{"compound": "Au3Pd2Cu2Al2 intermetallic", "space_group": "P3m1", "method": "PBEsol", "ΔH_f [eV/atom]": -0.37}